Ta2NbCN2 (Cm), neutral Ta vacancy (site 3 of 4), 36-atom cell, from the pure elements by r2SCAN+SOC (remark: doubtful: it includes the strain energy of another functional's geometry) → energy of formation 3.89 eV
TiCu6Al6 (C2/m, no. 12), neutral antisite Cu on the Al sublattice (CuAl) (site 1 of 3), relative to the pure elements, supercell of 26 atoms by DFT (LDA) (remark: doubtful: it includes the strain energy of another functional's geometry) → energy of formation 0.82 eV